First-principles data

Formula & Case & Theory & Remark & Result \\
\hline
the reaction Ru(CH3)Cp(CO)2* → Ru(CH3)Cp(CO)* + CO* on Ru(0001) precovered with 6.3 CH3 per nm² & 1.59 nm² cell & rev-vdW-DF2 & this method missed its lab check on clean surfaces' barriers; the layer rearranges into a higher form than its reference, and a lower one may exist; the search may have missed a lower arrangement of the layer & activation barrier from the adsorbed reactant 0.32 eV; energy of the transition state less that on the clean surface, both relative to the gas 1.73 eV \\
the reaction SiH3N(CH3)2* → N(CH3)2* + SiH3* on Co/Si-terminated CoSi(100) precovered with 3.4 CH2CHCH2 per nm² & 1.17 nm² cell & r2SCAN+rVV10//rev-vdW-DF2 & the same calculation in rev-vdW-DF2 missed its lab check on clean surfaces' barriers; an adsorbed state may be short-lived; it may split as it lands; the layer rearranges into a higher form than its reference, and a lower one may exist; only an estimate, as no saddle converged; the slab's lower magnetic state isn't used & activation barrier from the adsorbed reactant 1.53 eV \\
CNH$_{2}$(ads) → CNH(ads) + H(ads) on CoSi$_{2}$(110) with mixed Co/Si termination & - & rev-vdW-DF2 & this method missed its lab check & activation barrier from the adsorbed reactant 1.05 eV \\
the reaction SiBrI* → SiI* + Br* on Si-terminated HfSi(210) (axes b < c < a) & - & RPBE//rev-vdW-DF2 & - & activation barrier from the adsorbed reactant 0.12 eV \\
the reaction AlCl3* → AlCl2* + Cl* on Al-terminated RuAl(100) precovered with 13.0 F per nm² & 1.07 nm² cell & rev-vdW-DF2 & this method missed its lab check on clean surfaces' barriers; the surface itself rearranges; the layer rearranges into a higher form than its reference, and a lower one may exist; the barrier may be too high, as the path starts above the reactants' lowest state; the saddle has no imaginary mode on a rigid slab & activation barrier from the adsorbed reactant 0.37 eV \\
reaction Al(iPr-amd)(C2H5)2* → Al(C2H5)2* + iPr-amd* on Al/Cu-terminated η2-CuAl(001) (axes b < c < a) & iPr-amd: N,N'-diisopropylacetamidinate & r2SCAN+rVV10//rev-vdW-DF2 & the same calculation in rev-vdW-DF2 missed its lab check & activation barrier from the adsorbed reactant 0.01 eV; energy of the transition state relative to the gas-phase reactant -1.30 eV \\
the reaction Ti(N(CH3)2)3(Cp)* → Ti(N(CH3)2)2(Cp)* + N(CH3)2* on Si-terminated C54-TiSi2(111) precovered with 4.4 I per nm² & 1.82 nm² cell & rev-vdW-DF2 & this method missed its lab check on clean surfaces' barriers; the layer rearranges into a higher form than its reference, and a lower one may exist & activation barrier from the adsorbed reactant 0.94 eV; energy of the transition state relative to the gas-phase reactant 0.36 eV \\
bond-breaking step MoO$_{2}$I$_{2}$* → MoOI$_{2}$* + oxygen adatom on molybdenum (321) with a preadsorbed NH density of 12.6 nm⁻² & surface cell area 1.11 nm² & optB88-vdW//rev-vdW-DF2 & the same calculation in rev-vdW-DF2 missed its lab check on clean surfaces' barriers; it may split as it lands; the barrier may be too high, as the path starts above the reactants' lowest state; the layer rearranges into a higher form than its reference, and a lower one may exist & activation barrier from the adsorbed reactant 1.10 eV \\
loss of one F atom from adsorbed CH$_{3}$F to the surface, forming CH$_{3}$* and F*, on Al-terminated Ni$_{2}$Al$_{3}$(10$\bar{1}$1) & - & rev-vdW-DF2 & this method missed its lab check; a structure isn't fully relaxed & activation barrier from the adsorbed reactant 0.31 eV; energy of the transition state relative to the gas-phase reactant -0.05 eV \\
AlH$_{2}$(CH$_{3}$)* dissociating to AlH(CH$_{3}$)* + H* on Al/Cu-terminated θ-CuAl$_{2}$(101) & - & optB88-vdW//rev-vdW-DF2 & the same calculation in rev-vdW-DF2 missed its lab check & activation barrier from the adsorbed reactant 0.23 eV; energy of the transition state relative to the gas-phase reactant -1.36 eV \\
SiCl$_{4}$(ads) → SiCl$_{3}$(ads) + Cl(ads) on WSi$_{2}$(112) (tetragonal, Si termination, O precoverage 2.4 nm⁻²) & surface cell area 1.24 nm² & RPBE//rev-vdW-DF2 & the layer rearranges into a lower form than its reference; the layer has a lower arrangement that the search missed; counts from the reactant's rearranged layer; the top may be too high, as its layer is in a higher form than the reactant's; the reactant is unbound in this method, so this means little & activation barrier from the adsorbed reactant 1.12 eV \\
reaction SiH$_{4}$* → SiH$_{3}$* + H* on Ru/Si-terminated CsCl-type RuSi(110) precovered with 13.4 O per nm² & surface cell area 0.97 nm² & rev-vdW-DF2 & this method missed its lab check on clean surfaces' barriers; the surface itself rearranges; the layer rearranges into a lower form than its reference; it may split as it lands; the layer has a lower arrangement that the search missed; counts from the reactant's rearranged layer; the top may be too high, as its layer is in a higher form than the reactant's; may include a further rebuilding of the surface; DFT didn't follow the whole path; an earlier saddle may be higher & activation barrier from the adsorbed reactant 0.55 eV \\